Computed values

According to HSE06 on r²SCAN geometries, a Ga atom (bonded to 5 O; to 4 O without the defect; 2.43 Å from the defect) at interstitial H (charge -1; as a hydroxyl; nearest metals Ga at 2.4 Å, Zn at 2.5 Å, Zn at 2.5 Å, Zn at 2.9 Å and Ga at 3.1 Å) in reduced-density amorphous InGaZnO$_4$ (ρ = 5.53 g cm⁻³) (remark: such values missed their lab check; a learned potential made the glass; it may ionize in a larger cell; metals trap two of the electrons, and in HSE06 such forms are almost never as stable as charge +1; includes a lasting rearrangement of the glass) has a ⁷¹Ga quadrupolar coupling constant C_Q of 18.9 MHz.